Computed values

According to r2SCAN+rVV10, the reaction Ga(CH3)3(g) + H* → Ga(CH3)2* + CH4(g) (exchange with a surface group; the two bonds swap partners) at a surface Si atom on H-covered Si(110) (1.25 nm² cell) has a TS bond length of the new Ga-Si bond of 2.72 Å, a TS bond length of the new C-H bond of 1.57 Å, a saddle-point distance R(Ga···C) of the bond broken in the reaction of 2.16 Å, a saddle-point distance R(Si···H) of the bond broken in the reaction of 1.94 Å and a lower limit for the imaginary reaction-coordinate frequency of the activated complex of 1231 cm⁻¹. At the RPBE//rev-vdW-DF2 level, scission of surface-bound CH$_3$C into surface-bound CH$_3$ and a carbon adatom on the Al/Rh termination of RhAl(110) (remark: not checked against measurements) shows a reaction energy at infinite separation of the adsorbed species of 1.54 eV. At the LAK on r2SCAN geometries level, an In atom (neighbours O at 2.09, 2.10, 2.10 and 2.25 Å; nearest metal Ga at 3.21 Å; 2.03 Å from the defect) with the most spin in its sphere at an O vacancy holding one H (charge 0; as H on metal; the missing O was bonded to 2 In, 1 Ga and 1 Zn; nearest metals In at 1.9 Å, In at 2.0 Å, In at 2.6 Å, In at 2.8 Å and Ga at 3.4 Å) in amorphous 2:3:1 indium-gallium-zinc oxide (remark: not checked against measurements; a learned potential made the glass; the isotropic part lacks core polarization; this form is never the stable one in HSE06) shows a ¹¹⁵In hyperfine tensor average (A$_{xx}$ + A$_{yy}$ + A$_{zz}$)/3 of 1905 MHz, a smallest-magnitude eigenvalue of the In-115 hyperfine matrix of 1851 MHz, a middle eigenvalue of the In-115 hyperfine matrix (ordered by magnitude) of 1855 MHz and a ¹¹⁵In hyperfine interaction along the principal axis of strongest coupling of 2008 MHz. At the PBEsol + Landauer transport level, the hcp Ru(0001)/CsCl-type NiAl(110) interface (bottom layer first, 13 lower to 7 upper surface cells, strain at most 1.1%, close-packed rows parallel) (remark: the same calculation in r2SCAN missed its lab check on sharp joins of pure metals; an idealized interface) shows a Sharvin-corrected specific resistance of 1.30 fΩ m², a mean reflection coefficient for electrons arriving from the bottom Ru layer of 71.5 %, a R̄ (incident from the upper NiAl) of 53.6 % and a G/A (Landauer) of 0.4795 ×10¹⁵ S/m². According to r2SCAN+SOC + Boltzmann transport with a constant mean free path, hexagonal yttrium rhodium silicide (YRh$_2$Si) (space group P6$_3$/mmc, No. 194) (r2SCAN-relaxed structure) (remark: the same calculation in r2SCAN missed its lab check; so anisotropic that a polycrystal's value can lie far from the mean) has an apparent carrier concentration from the magnitude of the mean Hall coefficient at 295 K of 1.25 ×10²² cm⁻³ and a μ$_{Hall}$/ℓ (T = 295 K, MFP ℓ in nm) of 1.86 cm2/V·s. At the r2SCAN+SOC level, B19 MoPt (relaxed using the r2SCAN functional, b the shortest axis and c the longest) shows a resistivity–mean free path product for transport along a, constant-λ approximation of 8.93 ×10⁻¹⁶ Ω m², a ρ₀λ product along b (constant mean free path approximation) of 7.67 ×10⁻¹⁶ Ω m², a ρ₀λ product along c (constant mean free path approximation) of 20.0 ×10⁻¹⁶ Ω m² and a resistivity-mean free path product ρλ in the constant-λ approximation (from the orientationally averaged conductivity) of 10.3 ×10⁻¹⁶ Ω m². According to RPBE//rev-vdW-DF2, the reaction Si(CH3)(N(C(CH3)(NCH3))(CH3))* → SiN(C(CH3)(NCH3))(CH3)* + CH3* on Ru(0001) (remark: not checked against measurements) has a reaction energy at infinite separation of the adsorbed species of 0.60 eV. At the optB88-vdW//rev-vdW-DF2 level, the C$_2$H$_5$* → CH$_3$CH* + H* step on the Ni-terminated δ-Ni$_2$Si(100) slab (axes b < a < c) (remark: the same calculation in rev-vdW-DF2 missed its lab check) shows a forward activation barrier from the adsorbed reactant of 0.69 eV.